First-principles data

We ran LC-ωPBE-D3(BJ)/SMD//B3LYP-D4 on acid hydrolysis of the Si–N bond in the SiCN cluster model Si(OH)3-NHCH3 by aqueous H3O⁺ (3 further explicit waters, etchant at 1 mol/L, associative path) (remark: this method missed its lab check; ωB97M-V's Si-N barriers are far below those from measured etch rates) and found that its largest free energy barrier at 25 °C measured from the reactants or any preceding minimum is 36.1 kJ mol⁻¹ and its log10 k (Eyring, per bond, k in s⁻¹, 25 °C, 1 M etchant) is 6.5.

We ran rev-vdW-DF2 on SiClF2/t-WSi2(112) (Si-terminated) and found that its shortest silicon-silicon bond from adsorbate to surface is 2.34 Å, its F–Si bond length in the adsorbate is 1.60 Å and its Si–Cl bond length in the adsorbate is 2.06 Å.